## the gas-phase dissociative electron attachment e⁻ + BMe(OH)2 → B(OH)2 + CH3⁻
PBE0-D3(BJ)//ωB97X-D3(BJ) results
remark: not checked against measurements
thermochemical onset at 0 K: 4.44 eV

## zinc-blende AlP (F-43m), Si on P's site, charge -1, no free-carrier scattering, 1e20 defects/cm³
r²SCAN + T-matrix and Boltzmann transport results
remark: this method missed its lab check on dopants that give free carriers; the change in the bonds probably reaches beyond the atoms calculated
average mass-only phonon-defect scattering rate at 1 THz: 0.00038 ns⁻¹
average mass-only phonon-defect scattering rate at 1.5 THz: 0.0021 ns⁻¹
average mass-only phonon-defect scattering rate at 2 THz: 0.0074 ns⁻¹
average mass-only phonon-defect scattering rate at 3 THz: 0.057 ns⁻¹
average mass-only phonon-defect scattering rate at 4 THz: 0.29 ns⁻¹
average mass-only phonon-defect scattering rate at 6 THz: 0.45 ns⁻¹

## NiSi2 (Fm-3m), free-standing 0.61 nm diameter [100] nanowire, 12 atoms per repeat, as Ni4Si8, 300 K, current along the wire
PBEsol on rescaled r²SCAN geometries results
remark: not checked against measurements; partly reconstructed from the ideal cut; run without spin, though it may be magnetic
ballistic electrical conductance for a chemical potential shift of -0.2 eV: 2.85 G₀
ballistic electrical conductance for a chemical potential shift of -0.1 eV: 2.44 G₀
ballistic electrical conductance for a chemical potential shift of +0.1 eV: 2.98 G₀
ballistic electrical conductance for a chemical potential shift of +0.2 eV: 2.99 G₀

## bixbyite In2O3 (Ia-3, no. 206), Mg interstitial, charge state +2, free-carrier scattering neglected, defect concentration 1 × 10²⁰ cm⁻³
r²SCAN + T-matrix and Boltzmann transport results
remark: this method missed its lab check on dopants that give free carriers; the defect's scattering is probably a little low
mean phonon scattering rate at 0.5 THz due solely to defect-induced IFC changes: 0.021 ns⁻¹
mean phonon scattering rate at 1 THz due solely to defect-induced IFC changes: 0.43 ns⁻¹
mean phonon scattering rate at 1.5 THz due solely to defect-induced IFC changes: 3.0 ns⁻¹
mean phonon scattering rate at 2 THz due solely to defect-induced IFC changes: 14 ns⁻¹
mean phonon scattering rate at 3 THz due solely to defect-induced IFC changes: 90 ns⁻¹
mean phonon scattering rate at 4 THz due solely to defect-induced IFC changes: 110 ns⁻¹